Compound & Space group & Method & Enthalpy of mixing ΔH$_{mix}$ from the Pm end members GeSi$_{5}$ and SnSi$_{5}$ [meV/atom] \\
\hline
SnGeSi$_{10}$ & Pm, #6 & GFN1-xTB (tight binding) & -13.02 \\